Within mBEEF, the orthorhombic Mg3ZnO4(100) surface (space group #44) (3.5 Å film) is found to have a calculated lowest direct band-gap energy E_dir of 2.750 eV.